Simulation summary

Compound & Space group & System & Method & Result \\
\hline
Zr2(OH)2C & R-3m, #166 & (0001) slab & r²SCAN+D4 & workfunction 2.09 eV \\
Rb31BaAcTi7O32 & P1, #1 & (010) slab & r2SCAN & γ_surf 0.44 J/m^2 \\